Calculated properties

- ZrWAlC (P-6m2), neutral C vacancy, 32-atom cell: PW91 near-Fermi-level density of states (DOS, window half-width ≈ 0.4 eV) 0.572 states/eV per atom
- Pt-Cd compound Pt3Cd (Pm-3m), Pb_Cd, 1 in 8: PBEsol near-Fermi-level density of states (DOS, window half-width ≈ 0.4 eV) 0.795 states/eV per atom
- Fe-Co-Ni compound Fe2CoNi (P4/mmm), Ga_Co, 12.5% Ga: PBEsol near-Fermi-level density of states (DOS, window half-width ≈ 0.4 eV) 1.047 states/eV per atom, spin polarization near the Fermi level -22.36 %, net spin magnetisation per cell 53.42 μB, largest atomic spin magnetic moment 2.427 μB
- B27 titanium monosilicide, H_i⁰, 32-atom cell: r²SCAN near-Fermi-level density of states (DOS, window half-width ≈ 0.4 eV) 0.372 states/eV per atom
- Si2CGe (P-4m2): PBEsol near-Fermi-level density of states (DOS, window half-width ≈ 0.4 eV) 0.196 states/eV per atom
- ZrTiN2 (R-3m), Hf substituting for Zr, 1 in 7: WC near-Fermi-level density of states (DOS, window half-width ≈ 0.4 eV) 0.388 states/eV per atom
- Pt2In3Sn (R3m), Ag substituting for In (site 1 of 3), 8.33% Ag: LDA (remark: doubtful: the k-mesh, or the interpolation on it, may be too coarse) near-Fermi-level density of states (DOS, window half-width ≈ 0.4 eV) 0.412 states/eV per atom
- Si5C3Ge2 (Cm), Ga substituting for Si (site 2 of 5), 1 in 15: PW91 near-Fermi-level density of states (DOS, window half-width ≈ 0.4 eV) 0.169 states/eV per atom